First-principles data

Compound	Symmetry	Case	Functional	Vacuum work function [eV]
Bi4 Ca1 In3	#12	(20-1) surface, Bi termination above In	r2SCAN+rVV10	4.3